Task: estimate the WC result for scandium monogermanide (Pnma, orthorhombic).
Answer: DOS within ~0.2 eV of E$_{F}$ 0.471 states/eV per atom

Task: estimate the HSE06 result for a (10$\bar{1}$1)-oriented surface of Y$_{3}$Co$_{2}$ (P$\bar{3}$m1, trigonal) (9.8 Å thick layer).
Answer: DOS within ~0.2 eV of E$_{F}$ 0.510 states/eV per atom

Q: What does HSE06 give for a (11$\bar{2}$0)-oriented surface of Hf$_{2}$Ni$_{4}$ZnAl (P$\bar{3}$m1, trigonal) (10.1 Å thick layer)?
A: The DOS within ~0.2 eV of E$_{F}$ is 0.458 states/eV per atom.

Q: What does PBEsol give for a (111)-oriented surface of Cu$_{3}$Sn (Pm$\bar{3}$m, cubic) (4.4 Å thick layer)?
A: The DOS within ~0.2 eV of E$_{F}$ is 0.515 states/eV per atom.

Q: What does MS-PBEl give for the (010) surface of Ti2In (Cmcm) (14.4 Å film)?
A: The DOS within ~0.2 eV of E$_{F}$ is 1.183 states/eV per atom.

Task: estimate the r2SCAN+rVV10 result for NbCr$_{2}$Se$_{6}$ (C2/m, monoclinic).
Answer: DOS within ~0.2 eV of E$_{F}$ 0.323 states/eV per atom, spin polarisation near the Fermi level 40.48 % and largest atomic spin magnetic moment 2.848 Bohr magnetons

Q: What does PBEsol give for a (110)-oriented surface of Nb$_{4}$Mo (I4/m, tetragonal) (20.6 Å thick layer)?
A: The DOS within ~0.2 eV of E$_{F}$ is 1.095 states/eV per atom.

Task: estimate the HISS+SOC result for a (010)-cut slab of Al$_{2}$Cu (≈8-Å-thick layer, film plane {110} in the underlying cubic frame, outermost Cu exchanged for Ni).
Answer: DOS within ~0.2 eV of E$_{F}$ 0.275 states/eV per atom

Task: estimate the optB86b-vdW result for a 2D sheet of InAlTe$_{3}$ (R3m, rhombohedral) (2 monolayers).
Answer: DOS within ~0.2 eV of E$_{F}$ 0.384 states/eV per atom

Q: What does vdW-DF2 give for SrPtZn (P63/mmc)?
A: The DOS within ~0.2 eV of E$_{F}$ is 0.366 states/eV per atom.

Q: What does PBEsol give for a (101) film of TaAs2 (about 10 Å thick, with P for the outermost As)?
A: The DOS within ~0.2 eV of E$_{F}$ is 0.461 states/eV per atom.

Task: estimate the PBEsol result for the (100) surface of Sc4Ga2O (I4/mmm) (6.3 Å film).
Answer: DOS within ~0.2 eV of E$_{F}$ 1.122 states/eV per atom

Q: What does PBEsol give for a (110)-oriented surface of Fe$_{2}$CoPd$_{3}$ (P4/mmm, tetragonal) (3.7 Å thick layer)?
A: The DOS within ~0.2 eV of E$_{F}$ is 1.036 states/eV per atom, the spin polarisation near the Fermi level is -68.65 % and the largest atomic spin magnetic moment is 3.114 Bohr magnetons.

Q: What does OFR2 give for a (100)-oriented surface of Ga$_{5}$Al$_{7}$ (C2/m, monoclinic) (19.7 Å thick layer) (remark: doubtful)?
A: The DOS within ~0.2 eV of E$_{F}$ is 0.388 states/eV per atom.

Q: What does r2SCAN give for a (110)-oriented surface of Mg$_{2}$NbPd$_{3}$ (P4/mmm, tetragonal) (10.3 Å thick layer) (remark: doubtful)?
A: The DOS within ~0.2 eV of E$_{F}$ is 0.482 states/eV per atom.

Q: What does N12 give for the (100) surface of YZrBi (P4/nmm) (10.8 Å film)?
A: The DOS within ~0.2 eV of E$_{F}$ is 1.068 states/eV per atom.